Calculated properties

oxygen interstitial close to the amorphous HfO₂/amorphous In₂O₃ interface, z = 6.9 Å into a-In₂O₃ (z = 0 at interface 1), nearest bonded atoms 2 O at q = +2 and 4 In at q = -2 by hybrid DFT (HSE06) (remark: one site in one model; the glass itself may hold the carrier; its depth differs with its charge; this method missed its lab check) => transition level above valence band of amorphous In2O3 (+2/0) 1.38 eV, transition level below conduction band of amorphous In2O3 (+2/0) 0.65 eV, transition level above valence band of amorphous HfO2 (+2/0) 1.57 eV, transition level below conduction band of amorphous HfO2 (+2/0) 3.98 eV, transition level above valence band of amorphous In2O3 (0/-2) 1.90 eV, transition level below conduction band of amorphous In2O3 (0/-2) 0.14 eV